First-principles data

1. Ba-Rh-Ga compound Ba₂Rh₂Ga₃ [P2₁/c]: r2SCAN NN Rh–Ga separation 2.34 Å, NN Ba–Ga separation 3.27 Å
2. Pd-Cu-Al compound PdCuAl₂ [P4/mmm]: r2SCAN NN Cu–Al separation 2.60 Å, NN Pd–Al separation 2.60 Å
3. brannerite-type CuV2O6 [C2/m]: r²SCAN+U NN V–O separation 1.65 Å, NN Cu–O separation 1.89 Å
4. C₁₇H₁₈O₃ [Cc]: r²SCAN+rVV10 NN H–O separation 0.98 Å, NN C–H separation 1.08 Å, shortest C–C bond length 1.39 Å, NN C–O separation 1.42 Å